Computed values

TaNbC2 (space group Cm), +0.5% uniaxial strain along [001] / PBEsol / volume 11 Å³/atom